Computed values

Task: estimate the DFT-HSE06 result for K₃RhH₆F₁₂ (No. 148).
Answer: calculated band gap 4.90 eV

Q: What does GW (G₀W₀@r²SCAN) give for K₂S₃ (No. 36)?
A: The calculated band gap is 3.24 eV.

Task: estimate the DFT-HSE06 result for K₃P₄N₆F₄(PF₆) (No. 148).
Answer: calculated band gap 6.30 eV

Q: What does DFT-HSE06 give for Mn3GeS4 (I4/mmm)?
A: The calculated band gap is 1.04 eV.

Q: What does DD-RSH-CAM with spin-orbit coupling give for BiSBr (Pnma)?
A: The calculated band gap is 2.29 eV.
As measured, it has an optical gap of 1.96 eV (optical absorption).

Q: What does DFT-HSE06 give for SrLaO₂Br (No. 63)?
A: The calculated band gap is 4.36 eV.

Q: What does DFT-HSE06 give for CaYAgS₃ (No. 160)?
A: The calculated band gap is 1.61 eV.

Task: estimate the DFT-HSE06 result for CaCO3 (P21/m).
Answer: calculated band gap 6.34 eV